## Ti₂GaC MAX phase (No. 194), Hf-on-Ti substitution, 1 in 16
HSE06 hybrid DFT results
substitution energy: 0.33 eV

## Rb2AgBiCl6 (I4/m), Se substituting for Cl (4-fold site), 1 in 18
r2SCAN meta-GGA results
substitution energy: 2.54 eV

## PdCoO₂ delafossite, Zr-on-Pd substitution, 1 in 7
DFT (PBEsol) results
substitution energy: -3.36 eV

## In₅NAs₄ (No. 44), Hg-on-In substitution (next to 2 N), 1 in 15
PET-OMat-S (machine-learned potential) results
substitution energy: 0.96 eV

## Mg3Nb6O11 (P-3m1), Ba substituting for Mg (6-fold site), 1 in 6
N12 results
remark: doubtful: it includes the strain energy of another functional's geometry
substitution energy: 2.78 eV

## HfSnS₂Se₂ (No. 5), As-on-S substitution (3-fold site), 1 in 8
DFT (PBEsol) results
substitution energy: 1.55 eV

## A15 Nb₃Ge, Y-on-Nb substitution, 1 in 24
r²SCAN+SOC results
substitution energy: 1.25 eV

## 2H ε-GaSe, B-on-Se substitution (site 1 of 2), 1 in 16
BEEF-vdW results
substitution energy: 3.98 eV

## hafnium telluride Hf₃Te₂ (No. 139), Bi-on-Hf substitution (13-fold site), 1 in 15
r²SCAN+D3(BJ) results
substitution energy: 1.51 eV

## niobium tin sulfide NbSn₃S₈ (No. 156), I-on-S substitution (site 3 of 8), 1 in 24
r²SCAN+SOC results
remark: doubtful: it includes the strain energy of another functional's geometry
substitution energy: 0.88 eV

## BaMgTe₂O₇ (No. 40), Na-on-Ba substitution, 1 in 4
PET-OMat-S (machine-learned potential) results
substitution energy: 4.68 eV

## In₂GaSe₂S (No. 156), P-on-Se substitution (site 2 of 4), 1 in 16
DFT-LDA results
remark: doubtful: it includes the strain energy of another functional's geometry
substitution energy: 1.86 eV

## Y8CTe3S3 (R-3m), P substituting for S, 1 in 6
r²SCAN+SOC results
remark: doubtful: it includes the strain energy of another functional's geometry
substitution energy: 0.67 eV

## PtNi₃Al₄ intermetallic (No. 139), Cd-on-Al substitution, 1 in 16
DFT (PBEsol) results
substitution energy: 1.56 eV

## hafnium zirconium nitride Hf₅Zr₂N₂ (No. 12), C-on-N substitution, 1 in 8
MACE-MPA-0 (machine-learned potential) results
substitution energy: 1.91 eV

## H₆AlO₄Br (No. 15), Cl-on-Br substitution, 1 in 4
HSE06 hybrid DFT results
substitution energy: -0.29 eV